Simulation summary

compound & symmetry & theory & auxiliary-field quantum Monte Carlo correction to the volume [%] \\
\hline
rutile GeO$_2$ & No. 136 & AFQMC on the volume (against r2SCAN) & -0.1 \\
orthorhombic perovskite YGaO$_3$ & - & AFQMC on the volume (against r2SCAN) & 0.0 \\